DFT results

unpassivated diamond (100) 2×1 with symmetric dimers, surface C atom (bonded to 3 C, and to O of the adsorbate; 0.1 Å above the adsorbate-free surface's top heavy atom) beside reacted MeOH (split into CH3O (on C) and H (on C)), at a coverage of 0.99/nm²
functional: r2SCAN+rVV10
remark: other products may be lower
shortest C–C bond length: 1.53 Å
upper end of the C–C bond-length range: 1.63 Å
C–O bond length to the adsorbate: 1.39 Å